Task: estimate the r²SCAN+rVV10 result for P63/mmc Co(0001) on R-3m CdCl2(0001) (remark: this method failed a lab check: work of separation).
Answer: work of separation 0.315 J/m²

Task: estimate the r²SCAN+rVV10 result for the fcc Pd(111)/triclinic In4Sn3O12(001) interface.
Answer: shortest distance across 2.05 Å and interface dipole -0.303 eV

Task: estimate the HSE06 + SOC result for the In0.375Ga0.625As0.8125Sb0.1875/Al0.75Ga0.25As0.25Sb0.75 heterojunction, (001) orientation, at the in-plane lattice constant of InP.
Answer: electron barrier from the first layer into the second 0.840 eV, hole barrier from the first layer into the second -0.108 eV, calculated first layer's gap 0.505 eV and calculated second layer's gap 1.24 eV

Q: What does r2SCAN give for DyNi2Si2 (space group I4/mmm, No. 139)?
A: The formation energy is -0.89 eV/atom.

Task: estimate the r²SCAN+rVV10 result for the bcc Mo(110)/α-SeO2(100) interface.
Answer: shortest distance across 1.89 Å and interface dipole -1.93 eV

Task: estimate the r²SCAN+rVV10 result for SrCdAsF (space group P4/nmm).
Answer: volume 20.8 Å³/atom

Q: What does r²SCAN+rVV10 with HSE06 band edges give for I4/mmm WSi2(110) on F-43m AlSb(111)B, fit 3 (remark: this method failed a lab check: a barrier's change between two metals on one substrate)?
A: The electron barrier is 0.696 eV and the hole barrier is 0.858 eV.

Q: What does r²SCAN+rVV10 give for NiTi2Te6 (space group P-3m1) (partner: SrTiO3(001))?
A: The work of adhesion to SrTiO3(001) by r2SCAN+rVV10 is 0.44 J/m².

Q: What does r²SCAN+rVV10 with HSE06 band edges give for the cubic NaCl(110)/hexagonal InN(11-20) interface, fit 2?
A: The valence offset (film less substrate) is -3.02 eV and the conduction offset (film less substrate) is 2.98 eV.

Task: estimate the r²SCAN with HSE06 band edges result for Ag on CdSe(0001) (remark: this method failed a lab check: a barrier's change between two contacts on one III–V crystal; this method failed a lab check: a barrier's change between two nitrides or other such compounds on Si or Ge).
Answer: electron barrier 0.332 eV and hole barrier 1.08 eV
Experiment gives Ag on CdSe a Schottky barrier for electrons of 0.43 eV (300 K).

Q: What does r²SCAN+rVV10 give for P63/mmc ZrNi3(10-10) on C2/c MgGeO3(110)?
A: The shortest distance across is 2.05 Å and the interface dipole is -0.0522 eV.

Q: What does r²SCAN+rVV10 with HSE06 band edges give for Pmmn TaNi3(001) on Fm-3m K2Te(111) (remark: this method failed a lab check: a barrier's change between two metals on one substrate)?
A: The electron barrier is 0.440 eV and the hole barrier is 2.34 eV.